Relaxed structures from a DFT study of these cases:
- an O vacancy with added 2 H near the interface of monoclinic HfO2(001) on amorphous SiO2
- an O vacancy near the interface of monoclinic HfO2(001) on amorphous SiO2

They can include metastable forms and reference structures, such as a clean host or a free molecule. Learned potentials proposed many of the starting structures, and made any amorphous part.

A periodic cell (H2Hf50O177Si39), relaxed in r2SCAN:
268
Lattice="11.4649 0 0 0.1224 11.5557 0 0 0 26.6217" pbc="T T T"
O 10.482 1.845 0.103
O 0.517 4.093 0.051
O 2.865 8.656 0.08
O 7.923 8.845 0.113
O 3.437 11.335 0.079
O 1.16 6.74 0.201
O 6.145 4.179 0.306
O 2.764 2.311 0.503
O 9.624 5.31 0.524
O 0.571 9.319 0.506
O 7.435 0.263 0.625
O 5.45 7.026 0.743
Hf 5.66 11.415 0.697
Hf 3.541 6.795 0.94
Hf 9.981 9.025 0.98
Hf 0.767 2.246 1.223
Hf 7.75 4.502 1.252
Hf 9.109 0.796 1.404
Hf 4.717 3.207 1.388
Hf 2.393 10.111 1.54
Hf 0.116 5.595 1.585
O 3.604 4.918 1.748
Hf 6.811 7.994 1.684
O 1.176 0.325 1.765
O 8.299 2.697 1.812
O 5.845 9.734 1.887
O 10.614 7.363 2.004
O 5.461 1.459 2.361
O 10.117 10.697 2.399
O 0.898 3.785 2.544
O 7.737 6.175 2.474
O 3.279 8.363 2.555
O 10.803 1.757 2.741
O 8.601 8.677 2.727
O 6.285 4.031 2.831
O 1.663 6.28 2.817
O 3.851 10.979 2.76
O 3.527 2.866 3.216
O 10.308 5.124 3.232
O 8.13 0.568 3.285
O 1.234 9.746 3.256
O 5.87 7.584 3.499
Hf 0.203 0.013 3.651
Hf 7.137 2.306 3.696
Hf 2.61 4.632 3.696
Hf 9.472 6.978 3.722
Hf 4.822 9.358 3.744
Hf 3.965 1.068 4.019
Hf 1.765 7.944 4.118
Hf 8.655 10.31 4.1
Hf 10.846 3.366 4.16
Hf 6.309 5.697 4.194
O 1.926 0.802 4.394
O 6.642 10.038 4.447
O 8.847 3.046 4.517
O 4.311 5.389 4.489
O 11.215 7.558 4.561
O 5.853 1.329 5.031
O 10.54 10.562 5.049
O 1.304 3.647 5.101
O 8.21 5.938 5.132
O 3.632 8.255 5.152
O 11.14 1.477 5.336
O 4.356 10.737 5.335
O 6.598 3.792 5.395
O 2.049 6.089 5.413
O 8.938 8.398 5.386
O 3.586 2.07 5.883
O 1.346 9.003 5.883
O 8.266 11.316 5.92
O 10.495 4.388 5.971
O 5.943 6.596 6.079
Hf 1.586 1.757 6.275
Hf 10.848 8.61 6.33
Hf 6.259 10.957 6.29
Hf 8.473 4.08 6.361
Hf 3.907 6.35 6.392
Hf 9.89 0.423 6.701
Hf 5.311 2.751 6.718
Hf 3.088 9.663 6.734
Hf 0.784 5.063 6.798
Hf 7.655 7.388 6.838
O 2.145 11.473 7.023
O 8.972 2.24 7.144
O 6.68 9.148 7.107
O 4.381 4.536 7.155
O 11.314 6.85 7.231
O 6.225 1.049 7.664
O 1.651 3.347 7.719
O 10.864 10.282 7.652
O 8.563 5.662 7.793
O 3.986 7.973 7.75
O 0.083 1.291 7.945
O 4.772 10.559 7.932
O 7.022 3.627 8.005
O 2.459 5.911 8.044
O 9.365 8.196 8.034
O 1.921 9.312 8.434
O 8.787 0.04 8.517
O 4.248 2.41 8.51
O 11.152 4.688 8.634
O 6.686 7.074 8.758
Hf 1.114 11.128 8.848
Hf 7.915 1.878 8.896
Hf 3.322 4.209 8.994
Hf 5.48 8.807 9.032
Hf 10.255 6.498 9.066
H 7.378 10.584 9.061
Hf 4.681 0.6 9.279
Hf 9.548 9.793 9.341
Hf 0.174 2.87 9.381
Hf 7.093 5.226 9.45
Hf 2.564 7.64 9.462
O 7.359 9.749 9.573
O 2.695 0.273 9.666
O 9.645 2.407 9.883
O 5.119 4.803 9.881
O 0.521 7.102 9.927
O 11.335 10.107 10.207
O 6.582 0.776 10.259
O 2.025 3.125 10.318
O 8.983 5.38 10.444
O 4.49 7.482 10.393
O 7.351 3.257 10.535
O 0.468 0.973 10.565
O 2.829 5.524 10.669
O 9.666 7.95 10.699
O 4.332 1.688 11.047
O 2.096 8.813 11.123
O 9.015 10.914 11.08
O 11.255 3.846 11.274
Hf 2.352 1.166 11.538
O 6.748 6.05 11.548
Hf 9.228 3.612 11.586
Hf 7.109 10.442 11.629
Hf 4.723 5.87 11.655
Hf 0.156 8.203 11.708
Hf 3.918 9.411 11.666
Hf 6.143 2.187 11.779
Hf 10.775 11.502 11.839
Hf 1.571 4.552 12.043
Hf 8.443 6.972 12.345
O 3.346 11.164 12.316
O 7.576 8.744 12.363
O 5.05 3.806 12.558
O 1.489 6.855 12.604
O 11.025 9.798 12.705
O 9.655 1.558 12.841
O 7.181 0.61 12.905
O 2.55 2.851 12.859
O 4.072 7.664 12.944
O 7.637 3.012 13.046
O 0.807 0.589 13.114
O 9.351 4.892 13.124
O 10.494 7.016 13.137
O 3.299 5.353 13.319
O 5.569 10.322 13.364
O 4.766 1.531 13.613
Si 3.995 3.075 13.563
Si 2.776 6.879 13.582
Si 8.254 1.644 13.658
O 0.488 4.738 13.679
Si 10.604 5.546 13.942
H 5.922 9.581 13.889
O 8.065 6.923 14.334
O 1.644 9.83 14.277
Si 4.972 0.078 14.36
Si 0.866 11.275 14.467
O 10.807 11.027 15.025
O 3.873 3.41 15.095
O 2.373 7.422 15.067
O 3.901 10.998 15.172
O 8.201 1.633 15.285
O 6.095 0.274 15.479
O 10.419 5.405 15.549
Si 1.619 8.783 15.526
O 8.956 9.123 15.49
O 1.507 0.424 15.739
Si 8.228 7.671 15.733
O 11.516 8.611 15.875
Si 10.357 9.762 15.954
Si 6.905 1.415 16.28
O 6.76 7.914 16.359
Si 2.847 11.117 16.384
O 6.042 2.789 16.451
Si 4.62 3.594 16.5
O 4.752 5.187 16.711
O 2.372 9.594 16.736
O 9.014 6.921 16.966
Si 10.248 5.88 17.08
O 10.235 10.293 17.462
O 3.382 0.328 17.628
O 3.588 2.991 17.574
O 0.133 6.614 17.596
O 4.577 7.734 17.621
O 7.214 0.813 17.745
Si 6.091 8.335 17.759
Si 4.196 6.171 17.882
O 6.331 9.923 17.867
O 2.616 6.014 18.085
O 10.004 4.71 18.22
Si 3.091 1.722 18.42
O 1.513 1.784 18.717
Si 7.045 11.091 18.735
Si 1.208 6.377 18.773
Si 10.088 10.578 19.034
O 6.665 7.688 19.144
O 4.985 5.662 19.198
O 10.776 0.371 19.387
O 8.493 10.687 19.36
O 3.991 1.739 19.741
Si 10.707 4.391 19.683
O 0.669 5.165 19.699
O 1.369 7.708 19.655
Si 0.381 1.486 19.844
O 10.777 9.379 19.882
O 5.958 11.377 19.894
O 10.981 2.834 19.989
Si 6.142 6.428 20.02
O 7.383 5.453 20.303
Si 0.747 8.923 20.494
O 1.835 10.136 20.457
Si 4.836 0.783 20.722
O 9.802 4.895 20.931
O 1.177 1.009 21.197
O 5.447 6.818 21.442
O 5.866 1.705 21.543
Si 8.328 5.036 21.55
Si 2.196 11.249 21.596
O 3.805 11.551 21.583
O 5.222 4.193 21.965
O 0.54 8.496 22.046
O 7.756 3.617 22.151
Si 6.257 3.014 22.384
Si 5.022 5.701 22.54
O 8.283 6.224 22.675
O 1.699 10.623 23.028
O 3.531 5.826 23.084
Si 0.729 9.343 23.411
O 5.991 5.841 23.828
O 6.065 2.508 23.918
O 10.756 9.818 23.95
Si 7.378 6.622 23.983
O 10.11 0.707 24.328
O 7.088 8.181 24.255
O 11.223 2.992 24.412
O 1.695 4.688 24.357
O 8.26 10.42 24.501
O 3.528 1.449 24.582
Si 3.206 5.189 24.551
O 1.319 8.407 24.588
O 10.696 5.509 24.753
Si 9.788 10.772 24.805
Si 4.803 2.45 24.908
O 4.132 3.909 24.933
Si 0.318 4.367 25.063
Si 11.078 1.618 25.203
O 8.13 6.034 25.296
Si 7.252 9.424 25.303
O 1.115 1.071 25.652
O 3.438 6.248 25.69
O 5.921 10.21 25.723
Si 9.67 6.224 25.773
Si 2.747 1.106 25.968
O 10.124 7.734 26
Si 1.364 8.223 26.189
O 5.207 1.845 26.376
O 9.958 10.773 26.422

A periodic cell (H2Hf50O177Si39), relaxed in r2SCAN:
268
Lattice="11.4649 0 0 0.1224 11.5557 0 0 0 26.6217" pbc="T T T"
O 0.516 4.09 0.042
O 10.477 1.843 0.09
O 2.865 8.655 0.073
O 7.925 8.85 0.109
O 3.436 11.332 0.077
O 1.16 6.738 0.199
O 6.136 4.181 0.302
O 2.761 2.308 0.5
O 9.629 5.305 0.526
O 0.571 9.316 0.5
O 7.433 0.266 0.61
O 5.451 7.035 0.723
Hf 5.659 11.415 0.694
Hf 3.544 6.796 0.932
Hf 9.98 9.024 0.972
Hf 0.762 2.245 1.213
Hf 7.745 4.502 1.243
Hf 9.104 0.798 1.393
Hf 4.713 3.207 1.388
Hf 2.391 10.108 1.535
Hf 0.117 5.594 1.581
O 3.604 4.921 1.746
Hf 6.81 7.994 1.676
O 1.17 0.319 1.751
O 8.294 2.696 1.804
O 5.852 9.739 1.89
O 10.614 7.364 1.999
O 5.46 1.456 2.362
O 10.112 10.698 2.384
O 0.897 3.783 2.536
O 7.732 6.175 2.462
O 3.275 8.361 2.549
O 10.796 1.758 2.726
O 8.599 8.675 2.722
O 6.282 4.029 2.825
O 1.656 6.278 2.822
O 3.849 10.975 2.757
O 3.53 2.867 3.217
O 10.304 5.125 3.224
O 8.121 0.564 3.274
O 1.233 9.744 3.255
O 5.859 7.578 3.481
Hf 0.196 0.01 3.633
Hf 7.132 2.304 3.693
Hf 2.61 4.632 3.695
Hf 9.47 6.978 3.716
Hf 4.82 9.357 3.741
Hf 3.967 1.065 4.017
Hf 10.842 3.37 4.148
Hf 1.761 7.942 4.119
Hf 8.652 10.307 4.09
Hf 6.302 5.697 4.183
O 1.923 0.807 4.372
O 8.843 3.045 4.507
O 4.307 5.386 4.489
O 6.64 10.018 4.462
O 11.212 7.555 4.559
O 5.853 1.327 5.037
O 10.531 10.566 5.024
O 1.3 3.649 5.093
O 8.203 5.936 5.119
O 3.631 8.258 5.147
O 11.134 1.482 5.313
O 4.357 10.737 5.334
O 6.59 3.788 5.392
O 2.051 6.088 5.419
O 8.937 8.395 5.382
O 3.579 2.061 5.883
O 1.345 8.983 5.896
O 8.262 11.324 5.908
O 10.495 4.391 5.959
O 5.937 6.609 6.055
Hf 1.573 1.748 6.247
Hf 8.468 4.085 6.349
Hf 10.84 8.598 6.332
Hf 6.271 10.943 6.302
Hf 3.91 6.361 6.396
Hf 9.879 0.442 6.671
Hf 5.305 2.742 6.719
Hf 3.091 9.67 6.729
Hf 0.782 5.061 6.795
Hf 7.652 7.376 6.836
O 2.088 11.455 6.993
O 8.977 2.26 7.136
O 6.711 9.151 7.135
O 4.386 4.531 7.16
O 11.313 6.845 7.232
O 10.846 10.296 7.607
O 6.241 1.052 7.676
O 1.653 3.328 7.715
O 3.976 7.985 7.747
O 8.569 5.66 7.778
O 0.063 1.297 7.936
O 4.783 10.564 7.912
O 7.018 3.626 8.001
O 2.463 5.904 8.046
O 9.36 8.19 8.044
O 8.814 0.084 8.497
O 4.237 2.369 8.517
O 1.922 9.332 8.45
O 11.152 4.686 8.627
O 6.642 7.026 8.708
Hf 0.965 11.057 8.801
Hf 7.93 1.886 8.898
H 2.65 1.358 8.976
Hf 3.342 4.213 8.99
Hf 10.241 6.508 9.079
Hf 5.556 8.84 9.06
Hf 4.841 0.544 9.296
Hf 9.336 9.839 9.328
Hf 0.152 2.884 9.369
Hf 7.102 5.217 9.438
O 2.672 0.508 9.462
Hf 2.567 7.635 9.453
O 7.362 9.547 9.736
O 9.657 2.394 9.896
O 5.122 4.802 9.886
O 0.525 7.083 9.918
O 11.23 10.067 10.167
O 6.639 0.794 10.279
O 2.028 3.111 10.303
O 8.988 5.328 10.402
O 4.496 7.517 10.391
O 0.5 0.912 10.541
O 7.349 3.258 10.542
O 2.839 5.528 10.662
O 9.654 7.873 10.765
O 4.343 1.649 11.037
O 2.08 8.787 11.109
O 8.994 10.934 11.109
O 11.266 3.83 11.276
O 6.757 6.079 11.545
Hf 2.318 1.241 11.565
Hf 9.22 3.61 11.591
Hf 4.736 5.882 11.645
Hf 7.104 10.378 11.604
Hf 0.126 8.184 11.696
Hf 3.905 9.406 11.651
Hf 6.145 2.177 11.793
Hf 10.772 11.482 11.818
Hf 1.552 4.588 12.045
O 3.233 11.154 12.155
Hf 8.43 6.995 12.401
O 5.059 3.825 12.545
O 7.557 8.755 12.529
O 1.488 6.826 12.585
O 11.058 9.798 12.694
O 9.653 1.543 12.83
O 7.162 0.603 12.918
O 2.551 2.883 12.865
O 4.063 7.656 12.935
O 0.793 0.63 13.125
O 7.647 3.006 13.052
O 9.358 4.912 13.108
O 10.503 7.038 13.197
O 3.303 5.344 13.326
O 5.494 10.36 13.334
O 4.756 1.56 13.596
Si 4 3.128 13.566
Si 2.771 6.874 13.575
Si 8.256 1.625 13.652
O 0.479 4.744 13.687
H 5.89 9.62 13.834
Si 10.595 5.552 13.964
O 1.641 9.862 14.275
Si 4.985 0.121 14.358
O 8.091 6.873 14.397
Si 0.841 11.297 14.469
O 2.361 7.438 15.047
O 10.778 11.025 15.002
O 3.89 3.425 15.105
O 3.856 11.11 15.129
O 8.208 1.622 15.283
O 6.095 0.271 15.489
Si 1.631 8.808 15.518
O 8.964 9.107 15.524
O 10.405 5.371 15.569
O 1.452 0.428 15.77
Si 8.246 7.652 15.777
O 11.537 8.642 15.905
Si 10.358 9.774 15.965
Si 6.919 1.413 16.284
O 6.778 7.889 16.4
Si 2.834 11.152 16.373
O 6.056 2.786 16.455
Si 4.64 3.6 16.512
O 4.779 5.192 16.726
O 2.421 9.608 16.711
O 9.046 6.918 17.01
Si 10.266 5.86 17.1
O 10.243 10.338 17.462
O 3.379 0.345 17.623
O 3.604 3.002 17.584
O 0.17 6.58 17.582
O 7.228 0.812 17.749
O 4.589 7.735 17.65
Si 6.104 8.335 17.786
Si 4.22 6.168 17.903
O 6.348 9.924 17.874
O 2.644 5.997 18.109
O 10.023 4.702 18.251
Si 3.102 1.732 18.429
O 1.525 1.801 18.735
Si 7.06 11.092 18.743
Si 1.23 6.371 18.777
Si 10.102 10.595 19.038
O 5.017 5.657 19.213
O 6.677 7.703 19.178
O 10.789 0.384 19.408
O 8.508 10.694 19.371
O 1.384 7.719 19.636
O 4.006 1.736 19.747
Si 10.726 4.397 19.716
O 0.684 5.179 19.725
Si 0.399 1.495 19.866
O 10.795 9.387 19.87
O 5.971 11.376 19.9
O 11.004 2.843 20.028
Si 6.163 6.432 20.042
O 7.407 5.461 20.323
Si 0.762 8.928 20.484
O 1.851 10.14 20.457
Si 4.85 0.781 20.729
O 9.821 4.901 20.963
O 1.199 1.01 21.212
O 5.882 1.703 21.548
O 5.46 6.818 21.46
Si 8.343 5.037 21.574
Si 2.213 11.246 21.603
O 3.822 11.547 21.591
O 5.233 4.19 21.968
O 0.551 8.493 22.034
O 7.767 3.615 22.166
Si 6.267 3.013 22.391
Si 5.027 5.695 22.548
O 8.287 6.219 22.703
O 1.711 10.613 23.03
O 3.531 5.819 23.08
Si 0.734 9.335 23.404
O 5.987 5.83 23.843
O 6.067 2.508 23.925
O 10.758 9.812 23.936
Si 7.371 6.616 24.002
O 10.112 0.701 24.315
O 1.686 4.694 24.347
O 7.079 8.175 24.262
O 11.223 2.987 24.402
Si 3.199 5.186 24.546
O 8.26 10.413 24.49
O 3.529 1.442 24.58
O 1.316 8.397 24.582
O 10.682 5.5 24.748
Si 9.789 10.766 24.793
Si 4.801 2.448 24.908
O 4.121 3.902 24.929
Si 0.312 4.363 25.055
Si 11.077 1.613 25.192
O 8.119 6.032 25.32
Si 7.251 9.425 25.3
O 1.115 1.069 25.645
O 3.433 6.244 25.685
O 5.92 10.211 25.72
Si 9.667 6.219 25.776
Si 2.746 1.102 25.965
O 10.123 7.729 25.995
Si 1.364 8.219 26.184
O 5.203 1.845 26.377
O 9.959 10.769 26.409

A periodic cell (H2Hf50O177Si39, charge +4), relaxed in HSE06:
268
Lattice="11.4649 0 0 0.1224 11.5557 0 0 0 26.6217" pbc="T T T"
O 0.53 4.116 0.028
O 10.492 1.868 0.072
O 2.898 8.682 0.068
O 7.953 8.88 0.083
O 3.451 11.358 0.102
O 1.226 6.772 0.233
O 6.111 4.181 0.291
O 2.779 2.332 0.491
O 9.646 5.326 0.541
O 0.606 9.34 0.487
O 7.456 0.313 0.572
Hf 5.702 11.425 0.565
O 5.507 7.047 0.709
Hf 3.594 6.821 0.851
Hf 10.009 9.055 0.922
Hf 0.779 2.281 1.175
Hf 7.725 4.551 1.197
Hf 9.122 0.839 1.346
Hf 4.683 3.223 1.337
Hf 0.13 5.628 1.547
Hf 2.403 10.131 1.524
Hf 6.824 8.067 1.637
O 1.198 0.36 1.781
O 8.289 2.747 1.794
O 3.601 4.971 1.761
O 5.824 9.793 1.871
O 10.645 7.408 2.011
O 5.452 1.519 2.367
O 10.12 10.752 2.385
O 0.895 3.825 2.521
O 7.742 6.227 2.451
O 3.271 8.397 2.565
O 10.817 1.8 2.72
O 8.613 8.725 2.708
O 6.295 4.091 2.809
O 3.811 10.997 2.838
O 1.622 6.306 2.877
O 8.115 0.603 3.232
O 3.487 2.886 3.183
O 10.313 5.165 3.226
O 1.218 9.772 3.251
O 5.863 7.633 3.456
Hf 0.212 0.043 3.601
Hf 7.128 2.336 3.609
Hf 2.613 4.667 3.65
Hf 9.503 7.015 3.658
Hf 4.824 9.398 3.721
Hf 3.959 1.117 3.988
Hf 8.663 10.368 4.034
Hf 10.847 3.407 4.103
Hf 6.307 5.755 4.118
Hf 1.762 7.987 4.092
O 1.925 0.821 4.445
O 8.84 3.07 4.512
O 4.31 5.427 4.503
O 6.648 10.087 4.462
O 11.225 7.608 4.589
O 5.844 1.379 5.037
O 10.524 10.604 5.038
O 1.276 3.698 5.096
O 8.204 5.974 5.109
O 3.624 8.313 5.171
O 11.137 1.521 5.331
O 6.582 3.86 5.376
O 8.953 8.429 5.379
O 4.386 10.765 5.415
O 2.055 6.144 5.462
O 3.574 2.179 5.853
O 10.48 4.449 5.948
O 1.358 9.079 5.92
O 8.27 11.423 5.865
O 5.952 6.72 6.013
Hf 1.584 1.825 6.233
Hf 6.303 11.056 6.242
Hf 8.48 4.103 6.283
Hf 3.929 6.438 6.325
Hf 10.859 8.687 6.3
Hf 9.899 0.472 6.642
Hf 5.289 2.856 6.645
Hf 7.73 7.37 6.712
Hf 3.089 9.726 6.734
Hf 0.737 5.147 6.754
O 6.804 9.216 7.108
O 2.198 11.553 7.12
O 8.963 2.284 7.162
O 4.396 4.666 7.214
O 11.269 6.939 7.278
O 10.835 10.353 7.646
O 6.157 1.169 7.668
O 1.618 3.463 7.724
O 8.554 5.71 7.77
O 3.976 8.016 7.792
O 0.084 1.353 7.936
O 7.008 3.671 7.974
O 2.398 6.021 8.113
O 9.283 8.246 8.106
O 4.816 10.574 8.067
O 8.683 0.059 8.468
O 4.158 2.523 8.456
O 1.938 9.354 8.527
O 11.086 4.771 8.62
O 6.576 6.999 8.649
Hf 7.885 1.885 8.827
Hf 5.707 8.785 8.761
Hf 1.052 11.184 8.84
Hf 3.3 4.339 8.958
Hf 10.181 6.553 9.062
Hf 4.612 0.776 9.19
Hf 0.12 2.974 9.315
Hf 9.341 9.903 9.316
Hf 7.062 5.184 9.367
Hf 2.404 7.662 9.46
O 2.737 0.16 9.793
O 9.619 2.435 9.848
O 5.112 4.843 9.979
O 0.486 7.164 9.969
O 7.208 9.509 9.975
O 11.172 10.229 10.155
O 1.996 3.267 10.319
O 6.382 0.637 10.354
O 8.833 5.36 10.433
O 4.405 8.58 10.4
O 0.475 1.063 10.514
O 7.28 3.179 10.494
O 2.942 5.762 10.704
O 9.633 7.839 10.835
O 4.254 1.792 10.99
O 8.966 11.067 11.099
O 11.214 3.908 11.229
O 1.969 8.841 11.26
Hf 2.284 1.368 11.427
Hf 9.193 3.575 11.545
O 6.624 6.292 11.648
Hf 7.209 10.505 11.699
Hf 10.659 0.011 11.809
Hf 6.101 2.145 11.803
Hf 4.743 5.687 11.813
Hf 11.476 8.172 11.823
Hf 3.671 9.318 12.046
Hf 1.499 4.625 12.052
Hf 8.445 6.852 12.434
O 3.065 11.242 12.41
O 5.022 3.814 12.618
O 1.429 6.772 12.623
O 10.942 9.848 12.674
O 9.632 1.664 12.8
O 2.52 2.884 12.849
O 7.951 8.933 12.78
O 7.212 0.673 12.935
O 5.455 10.495 12.943
O 7.604 3.069 13.004
O 9.327 4.956 13.045
O 3.956 7.574 12.993
O 0.699 0.601 13.132
O 10.494 7.023 13.304
O 3.234 5.277 13.383
H 2.993 11.287 13.38
O 4.775 1.548 13.542
Si 3.946 3.046 13.619
Si 8.259 1.742 13.681
O 0.417 4.669 13.663
Si 2.665 6.768 13.664
H 8.247 9.107 13.699
Si 10.559 5.495 14.006
Si 5.104 0.029 14.191
O 1.583 9.78 14.219
O 8.025 6.827 14.376
Si 0.76 11.241 14.468
O 3.891 11.043 14.902
O 3.803 3.336 15.139
O 2.295 7.388 15.092
O 10.737 10.977 15.053
O 8.175 1.684 15.284
O 6.152 0.192 15.37
O 8.983 8.998 15.405
O 10.338 5.24 15.568
Si 1.622 8.793 15.555
O 1.512 0.37 15.655
Si 8.233 7.564 15.795
O 11.553 8.659 15.985
Si 10.31 9.716 16.01
Si 2.935 11.146 16.242
Si 6.875 1.353 16.27
O 5.967 2.691 16.416
O 6.792 7.834 16.412
Si 4.585 3.552 16.542
O 2.526 9.615 16.616
O 4.748 5.144 16.689
O 9.091 6.862 16.976
Si 10.274 5.761 17.116
O 3.51 0.4 17.413
O 0.212 6.448 17.509
O 10.066 10.227 17.482
O 3.554 3.013 17.633
O 4.601 7.677 17.637
O 7.183 0.733 17.708
Si 6.105 8.286 17.799
Si 4.24 6.113 17.911
O 6.34 9.872 17.856
O 2.668 5.961 18.136
O 10.005 4.636 18.261
Si 3.099 1.666 18.382
O 1.521 1.592 18.639
Si 1.23 6.298 18.766
Si 7.025 11.037 18.751
Si 10.036 10.532 19.073
O 5.09 5.588 19.171
O 6.708 7.654 19.163
O 10.759 0.31 19.346
O 8.456 10.673 19.415
O 1.303 7.664 19.595
O 3.972 1.623 19.704
Si 10.739 4.312 19.715
O 0.682 5.11 19.703
Si 0.399 1.389 19.805
O 11.049 2.76 19.949
O 10.749 9.333 19.882
O 5.932 11.31 19.889
Si 6.209 6.377 20.026
O 7.459 5.426 20.321
O 1.828 10.054 20.442
Si 0.721 8.862 20.482
Si 4.819 0.713 20.723
O 9.848 4.786 20.974
O 1.186 0.927 21.157
O 5.483 6.778 21.422
O 5.837 1.662 21.52
Si 8.37 4.956 21.571
Si 2.197 11.172 21.572
O 3.8 11.479 21.583
O 5.254 4.164 21.955
O 0.521 8.436 22.035
O 7.769 3.537 22.135
Si 6.265 2.962 22.351
Si 5.051 5.671 22.517
O 8.326 6.122 22.72
O 3.553 5.799 23.042
O 1.698 10.566 23.008
Si 0.732 9.294 23.386
O 5.993 5.832 23.825
O 6.06 2.47 23.893
Si 7.397 6.572 23.98
O 10.774 9.785 23.957
O 7.157 8.146 24.23
O 10.156 0.701 24.296
O 1.696 4.727 24.337
O 11.252 2.998 24.388
Si 3.219 5.179 24.5
O 8.286 10.429 24.465
O 3.525 1.426 24.569
O 1.33 8.378 24.58
O 10.687 5.507 24.751
Si 9.815 10.775 24.764
Si 4.796 2.437 24.862
O 4.114 3.886 24.918
Si 0.327 4.378 25.03
Si 11.098 1.627 25.17
Si 7.296 9.408 25.237
O 8.119 6.018 25.342
O 3.473 6.233 25.649
O 1.126 1.103 25.688
O 5.956 10.184 25.67
Si 9.67 6.215 25.771
Si 2.763 1.118 25.96
O 10.145 7.715 26.024
Si 1.399 8.239 26.171
O 5.194 1.842 26.349
O 9.97 10.795 26.395
